compound; symmetry; system; theory; remark; result
trigonal Na2CdSTe; No. 156; -; LDA; -; hole eff. mass (directional harmonic avg.) 0.283 m_0
beta-tridymite silica; No. 194; -; PBEsol; doubtful; hole eff. mass (directional harmonic avg.) 1.462 m_0
monoclinic Pb4SSeTe2; No. 8; -; PBEsol; doubtful; hole eff. mass (directional harmonic avg.) 0.118 m_0
NbTeI3; P2/c; sheet, 2 layers; LDA; -; hole eff. mass (directional harmonic avg.) 0.993 m_0
rhombohedral CsBiSTe; No. 160; -; sX-LDA; doubtful; hole eff. mass (directional harmonic avg.) 0.646 m_0
cubic SrCaGe; No. 216; -; TASK; -; hole eff. mass (directional harmonic avg.) 0.796 m_0
orthorhombic Sr2PdO4; No. 55; -; r2SCAN+D3(BJ)-ATM; -; hole eff. mass (directional harmonic avg.) 1.656 m_0
MgZn4Cd3S2Se2Te4; P1; -; r2SCAN; -; "hole eff. mass (directional harmonic avg.) 0.406 m_0; mixing enthalpy with respect to P-4 Zn2Cd2SSeTe2 and P-4 Mg2Zn2SSeTe2 -0.045 meV/atom"
monoclinic SnGeAs4Te8; No. 12; -; BEEF-vdW; doubtful; hole eff. mass (directional harmonic avg.) 0.173 m_0
cubic potassium hexafluorosilicate; -; -; r2SCAN; doubtful; hole eff. mass (directional harmonic avg.) 5.340 m_0
monoclinic Ba2InGaBi2; No. 6; -; PBEsol; doubtful; hole eff. mass (directional harmonic avg.) 0.349 m_0
triclinic Mo2RuTe4; No. 2; -; r2SCAN; doubtful: the gap is so narrow that the bands may be inverted; hole eff. mass (directional harmonic avg.) 0.314 m_0
monoclinic AuSbTe; No. 15; -; PBEsol; -; hole eff. mass (directional harmonic avg.) 0.178 m_0
Ba8SbAs3H4; I4mm; -; mBEEF; -; hole eff. mass (directional harmonic avg.) 0.486 m_0
monoclinic Sb7PS12; No. 6; -; r2SCAN+D3(BJ); -; hole eff. mass (directional harmonic avg.) 1.093 m_0
orthorhombic AgGa2AsSeS; No. 20; -; r2SCAN; -; "hole eff. mass (directional harmonic avg.) 0.219 m_0; Voigt–Reuss–Hill shear modulus 26.17 GPa; VRH-averaged elastic modulus E 69.24 GPa; maximum phonon frequency at Γ (simulation cell) 333.9 1/cm; mixing enthalpy with respect to I-4m2 AgGa2AsSe2 and I-4m2 AgGa2AsS2 -2.283 meV/atom; Poisson's ratio from the Hill-averaged bulk and shear moduli 0.323"